compound, system, functional, remark, normal stress σ at a strain of 21% [GPa]
fcc Cu bicrystal with substitutional Ti at its Σ5 (210)[001] symmetric tilt boundary, "areal density of 1 Ti per 0.14 nm² of interface, extension normal to the interface at 0 K, in-plane cell vectors frozen, 30-site bicrystal, minimum width 3.6 Å, interfaces 12 Å apart, strain relative to the Ti-free bicrystal length, tensile stress positive", r²SCAN, not fully relaxed, 12.7